Simulation summary

DFT (PBEsol) run on Mg2CdSe2Te (Cmc2_1) finished: transverse speed of sound in a polycrystal = 1.784 km/s, elastic Debye temperature = 195.1 K
PET-MAD-S 1.6 (machine-learned potential) run on Cu2HgGeTeS2Se (Cm) finished: transverse speed of sound in a polycrystal = 1.939 km/s, elastic Debye temperature = 228.1 K
DFT (PBEsol) run on Ti4MoCu3 (P4/mmm) finished: transverse speed of sound in a polycrystal = 2.560 km/s, elastic Debye temperature = 352.9 K
PET-OMat-S (machine-learned potential) run on Sc6In3P2N (C2/m) finished: transverse speed of sound in a polycrystal = 3.032 km/s, elastic Debye temperature = 365.9 K
PET-OMAD-S (machine-learned potential) run on Ir6SnPb5 (R32) finished: transverse speed of sound in a polycrystal = 1.617 km/s, elastic Debye temperature = 198.3 K
DFT (PBEsol) run on Mn7Ir (I4/mmm) (remark: doubtful) finished: transverse speed of sound in a polycrystal = 3.579 km/s, elastic Debye temperature = 525.9 K
PET-OMat-S (machine-learned potential) run on ZrTi2ZnIn2 (I4/mmm) finished: transverse speed of sound in a polycrystal = 2.475 km/s, elastic Debye temperature = 308.3 K
DFT (PBEsol) run on Ca2BiNbO6 (C2/m) finished: transverse speed of sound in a polycrystal = 3.087 km/s, elastic Debye temperature = 429.8 K